Formula	Space group	System	Theory	Remark	Result	measured
Cd$_{3}$SSe$_{2}$	P6$_{3}$mc, #186	-	r2SCAN0	-	calculated widest band gap in the vicinity of the Fermi level 2.585 eV; calculated energy gap between occupied and unoccupied states 2.585 eV	-
BaBS$_{3}$	P1, #1	Sr incorporated on the Ba sublattice (10-fold site), 1 in 6	r²SCAN	-	calculated widest band gap in the vicinity of the Fermi level 2.025 eV; calculated energy gap between occupied and unoccupied states 2.025 eV	-
monoclinic manganese metagermanate	-	-	AM05	not the ground state	calculated widest band gap in the vicinity of the Fermi level 0.200 eV; calculated energy gap between occupied and unoccupied states 0.200 eV	-
calcium difluoride	Fm$\bar{3}$m, #225	-	DSH	-	calculated widest band gap in the vicinity of the Fermi level 13.15 eV; calculated energy gap between occupied and unoccupied states 13.15 eV	band gap 12.2 eV (fluorite, low temperature)
GaIn$_{3}$As$_{3}$Sb	Pmm2, #25	neutral As-on-Sb antisite defect, 32-atom cell	HSE12	-	calculated widest band gap in the vicinity of the Fermi level 0.477 eV; calculated energy gap between occupied and unoccupied states 0.477 eV	-
Mg2GeO4	Fd-3m	Cd substituting for Ge, 1 in 8	HSE	-	calculated widest band gap in the vicinity of the Fermi level 3.976 eV; calculated energy gap between occupied and unoccupied states 0.750 eV; net spin magnetization integrated over the cell 2 μ_B; largest atomic spin magnetic moment 0.338 μ_B	Mg2GeO4 (spinel, Fd-3m): optical gap 5.1 eV (film, spectroscopic ellipsometry)
AlGa$_{3}$PSb$_{3}$	Pmm2, #25	neutral Sb-on-Al antisite defect, 32-atom cell	HSE	-	calculated widest band gap in the vicinity of the Fermi level 0.773 eV; calculated energy gap between occupied and unoccupied states 0.773 eV	-
V$_{2}$CaO$_{5}$	P2$_{1}$/m, #11	Li incorporated on the Ca sublattice, 1 in 4	PBE0-1/3	doubtful	calculated widest band gap in the vicinity of the Fermi level 3.235 eV; net spin magnetization integrated over the cell 0.000 μ_B; largest atomic spin magnetic moment 1.011 μ_B	-